formula, symmetry, system, method, remark, result
cubic CoSi2, Fm-3m, "self-supporting film (orientation (100), thickness 0.71 nm), 5 atomic layers thick, Si-terminated top and bottom, top side covered with 7.1 ordered N adatoms per nm², current in the [011] direction at 300 K", RPBE on rescaled r2SCAN geometries, not checked against measurements, ballistic conductance per width (Fermi level shifted by -0.2 eV) 4.85 G₀/nm; ballistic conductance per width (Fermi level shifted by -0.1 eV) 4.90 G₀/nm; ballistic conductance per width (Fermi level shifted by +0.1 eV) 4.45 G₀/nm; ballistic conductance per width (Fermi level shifted by +0.2 eV) 4.53 G₀/nm
"fluorine incorporated in place of oxygen in an amorphous oxide of In, Ga and Zn in the atomic ratio 1:1:2", -, "O site, pre-defect bonds 1.86/1.88 Å to Ga and 1.99 Å to Zn, EF = EC, vs. ½F2 and ½O2", DD-PBE0, a learned potential made the glass; not checked against measurements; one site in one model, formation energy (charge +1) -0.34 eV
F_O in amorphous In-Ga oxide (In:Ga = 2:1), -, "O site, d(Ga–O) = 1.92, 1.94 Å and d(In–O) = 2.06 Å in the defect-free cell", HISS, a learned potential made the glass; not checked against measurements; one site in one model; includes a lasting rearrangement of the glass, "reaction energy of filling the O vacancy (negative if favourable) (from ½F2, charge 0 when empty and +1 when filled, Fermi level at the conduction band minimum) -4.32 eV; reaction energy of filling the O vacancy (negative if favourable) (from ½F2, charge +2 when empty and +1 when filled, Fermi level at the conduction band minimum) -4.16 eV"
B + Nb system (two neutral atoms in free space), -, "lowest-lying state found, classical elastic scattering, repulsive part of the interaction, B initially at rest, vs. Nb lab kinetic energy", scalar-relativistic r2SCAN, not checked against measurements, nuclear stopping cross section (at 959 eV) 422 eV Å²; nuclear stopping cross section (at 2878 eV) 720 eV Å²; nuclear stopping cross section (at 9594 eV) 1080 eV Å²; nuclear stopping cross section (at 28783 eV) 1380 eV Å²
amorphous HfO2 with 6.7 OH per nm², -, "surface Hf atom (bonded to 6 O, and to S of the adsorbate; 3.3 Å below the adsorbate-free surface's top heavy atom) beside intact adsorbed HexSH, coverage 0.84 per nm²", HSE06 ΔSCF on r2SCAN+rVV10 geometries, "its lab check passed, but had no case like this; one small patch, and a learned potential made the glass; its calibration, in a metal, may not carry over; less sure for a transition metal in a compound", "core-level Hf 4f7/2 binding energy (from the vacuum level of the adsorbate-free surface, calibrated to one measured line) 20.70 eV"
amorphous In-Ga-Zn-O (In:Ga:Zn = 3:1:1), -, "In atom (bonded to 5 O; 3.58 Å from the defect) at an O vacancy holding one H (charge -1; as H on metal; the missing O was bonded to 3 In; nearest metals In at 1.8 Å, In at 1.9 Å, In at 2.1 Å, Ga at 3.5 Å and In at 3.7 Å)", HSE06 on r2SCAN geometries, "such values missed their lab check, which had only other elements; a learned potential made the glass; it may ionize in a larger cell; metals trap two of the electrons, and in HSE06 such forms are almost never as stable as charge +1", quadrupole coupling C_Q of ¹¹⁵In 396 MHz
gas-phase dissociation GeMe(CF3)⁻ → GeMe + CF3⁻, -, -, ωB97M-V//ωB97X-D3(BJ), not checked against measurements, dissociation energy at 0 K 2.37 eV
titanium substituting for aluminum at the (211) twin boundary in θ-CuAl2, -, 1 solute atom per 0.74 nm², r2SCAN, not checked against measurements, Rice-Wang change in the work of separation per solute atom (negative if embrittling) (solute left where the cleavage finds it) 1.24 eV; change in the work of separation per area (solute left where the cleavage finds it) 0.27 J/m²; free-surface segregation energy from a substitutional site in bulk CuAl2 (negative if bound) (solute left where the cleavage finds it) 0.67 eV
reaction [Mn(OH)(H2O)5]²⁺ ⇌ [Mn(OH)2(H2O)4]⁺ + H⁺ in aqueous solution, -, -, LC-ωPBE-D3(BJ)/SMD//B3LYP-D4 with no outer waters and a literature proton hydration energy, the same calculation in ωB97M-V/SMD missed its lab check; the method's mean absolute error on like measurements is 4.1 log units, pKa at 25 °C 0.7
gas-phase dissociative ionization e⁻ + ZnH(hmds) → ZnH + hmds⁺ (rearranged) + 2 e⁻, -, hmds: bis(trimethylsilyl)amido, B2GP-PLYP-D3(BJ)//ωB97X-D3(BJ), not checked against measurements, thermochemical threshold energy at 0 K 9.70 eV
amorphous In-Ga-Zn oxide (In:Ga:Zn = 1:3:6), -, "In atom (bonded to 5 O; 3.59 Å from the defect) at an O vacancy (charge +2; the missing O was bonded to 2 In, 1 Ga and 1 Zn; nearest metals In at 2.0 Å, Zn at 2.2 Å, Ga at 2.3 Å, In at 2.7 Å and Zn at 3.3 Å)", HSE06 on r2SCAN geometries, "such values missed their lab check, which had only other elements; a learned potential made the glass; includes a lasting rearrangement of the glass", quadrupole coupling C_Q of ¹¹⁵In 293 MHz
"bare (010) surface of NiSi (space group Pnma, b < a and b < c)", -, "surface Ni atom (bonded to 4 Si, and to In of the adsorbate; 0.1 Å below the adsorbate-free surface's top heavy atom; one of 2 alike) beside reacted InMe3 (split into CH3In (on Ni and Si) and 2 × CH3 (on Si)), coverage 0.89 × 10¹⁴ cm⁻²", PBEsol ΔSCF on r2SCAN+rVV10 geometries, "its lab check passed, but had no case like this; the thin slab distorts; the surface is metastable, as it has a lower form; its calibration, in a metal, may not carry over; other products may be lower", "core-level Ni 2p3/2 binding energy (from the Fermi level, calibrated to one measured line) 852.85 eV"
bare SnO2 rutile (110), -, "etch step HCl(g) → Cl (on 1 Sn) + H (on 1 O) (HCl splitting its H-Cl bond, starting over Sn and O), A_cell = 1.29 nm²", r2SCAN+rVV10, sensitive to the slab's thickness, "highest occupied level of the slab (before the step, relative to vacuum) -7.83 eV; lowest unoccupied level of the slab (before the step, relative to vacuum) -6.43 eV; change in the cell's outward dipole (with the products adsorbed, from the surface before the step) 0.00 e Å"
amorphous InGaZnO4 (cooled at 270 K/ps), -, "H atom (neighbours Zn at 1.59 Å (which has 3 O), Zn at 1.68 Å (3 O); nearest O at 2.51 and 2.57 Å) at an O vacancy holding one H (charge 0; as H on metal; the missing O was bonded to 2 In and 2 Zn; nearest metals Zn at 1.7 Å, Zn at 1.7 Å, In at 2.7 Å, Ga at 3.0 Å and In at 3.2 Å)", HSE06 on r2SCAN geometries, a learned potential made the glass; the structure isn't a minimum in HSE06; it may ionize in a larger cell; this form is never the stable one in HSE06, net s spin on the atom (in its PAW sphere) 0.002 electrons
elementary step CH2N* + * → HCN* + H* on Mo3Si(110) with Si termination, -, -, optB88-vdW//rev-vdW-DF2, the same calculation in rev-vdW-DF2 missed its lab check, activation barrier from the adsorbed reactant 1.25 eV
aniline adsorbed on bare MgO(100), -, "coverage 0.71 per nm², intact", HSE06-D3//r2SCAN+rVV10, -, adsorption energy (negative if bound) -1.18 eV
bare Mo(110), -, "reaction Hacac → C5H7O2* + H* (by C-H scission; Hacac = acetylacetone (enol)), 1.12 nm² cell", rev-vdW-DF2//r2SCAN+rVV10, r2SCAN+rVV10 missed its lab check on barriers, activation barrier (from the adsorbed state) 0.19 eV; transition-state energy (relative to the separated reactants) -2.35 eV
amorphous Ga-Zn-O with Ga:Zn = 1:2, -, "O atom (bonded to 2 Ga and 2 Zn; to 1 Ga and 2 Zn without the defect; 2.73 Å from the defect) at an O vacancy holding two H (charge 0; as two H on metals; the missing O was bonded to 2 Ga and 1 Zn; nearest metals Ga at 1.8 Å, Zn at 2.0 Å, Zn at 2.5 Å, Zn at 2.6 Å and Zn at 3.5 Å)", r2SCAN, not checked against measurements; a learned potential made the glass; includes a lasting rearrangement of the glass; with the core hole its sign may differ, initial-state O 1s binding-energy shift (relative to its element's mean in the defect-free film) 0.01 eV; initial-state O 1s binding-energy shift (relative to the same atom without the defect) 0.12 eV
gas-phase reaction CH3CH2OH + cyclo[NHSiH2NHSiH2] → CH3CH2OSiH2NHSiH2NH2, -, second reactant: a molecular model of a silazane ring of two Si; surface modeled: silicon nitride, transition-state theory with Eckart tunneling on r2SCAN-D4//ωB97X-D3(BJ), not checked against measurements; a structure keeps a stray imaginary mode, "log10 of the rate constant in cm³ molecule⁻¹ s⁻¹ (100 °C, high-pressure limit) -18.4; log10 of the rate constant in cm³ molecule⁻¹ s⁻¹ (200 °C, high-pressure limit) -17.8; log10 of the rate constant in cm³ molecule⁻¹ s⁻¹ (300 °C, high-pressure limit) -17.3; log10 of the rate constant in cm³ molecule⁻¹ s⁻¹ (400 °C, high-pressure limit) -16.9"
cubic Al2Pt, Fm-3m, "interstitial nitrogen atom, most stable position, N coordination: 4 Al + 1 Pt, N precursor: NH3, by-product: H2", RPBE on rescaled r2SCAN geometries, "not checked against measurements; a lower, broken-up form of the interstitial isn't counted", solution energy (without zero-point energy) 2.39 eV; solution energy (with zero-point energy from r2SCAN) 1.97 eV
N + Hg system (two neutral atoms in free space), -, "unrestricted formalism, lowest electronic state obtained", scalar-relativistic LDA, unlike r2SCAN's, net number of unpaired spins (1.8 Å apart) 1
MoO(NH3)Cl3(ad) → MoO(NH2)Cl3(ad) + H(ad) on β-Mo2N(001) (Mo/N-terminated), -, -, optB88-vdW//rev-vdW-DF2, this method puts whole depositions too far uphill, reaction energy (each species adsorbed separately) -0.12 eV
bare Ru(0001), -, "Cl atom (in Cl3Mo; bonded to Mo, and to Ru of the surface; Cl-Mo 2.36 Å, Cl-surface Ru 2.57 Å) of the adsorbed product of the step MoCl4* → MoCl3* + Cl* (earlier: MoCl5 dissociates at its bond to Cl), coverage 0.99 per nm²", RPBE ΔSCF on r2SCAN+rVV10 geometries, "its lab check passed, but had no case like this; the product may have lower forms", "core-level Cl 2p3/2 binding energy (from the Fermi level, calibrated to one measured line) 198.79 eV"
Al2O3 (amorphous), -, "one H2 molecule, passing through the bottleneck of one cell (ring of 6 Al and 6 O), centred 1.62 Å from the nearest atom of the undeformed glass, tightest contact H to Al at 1.91 Å", r2SCAN+rVV10, not checked against measurements; a learned potential made the glass, "barrier to permeation (highest point of the easiest path through the glass, relative to the free gas) 2.64 eV; barrier to diffusion (highest point of the easiest path through the glass, relative to the lowest site) 2.64 eV; zero-point correction to the barrier to permeation 0.23 eV"